transition-state theory on r²SCAN+rVV10 predicts that a lone Ni adatom at a step of Cu(100) whose edge runs along a close-packed row (remark: this method missed its lab check on barriers) has an intralayer hop rate per path on the terrace, 25 °C of 18 s⁻¹, an intralayer hop rate per path on the terrace, 100 °C of 3400 s⁻¹, an intralayer hop rate per path on the terrace, 250 °C of 1.4e+06 s⁻¹ and an intralayer hop rate per path on the terrace, 400 °C of 3.8e+07 s⁻¹.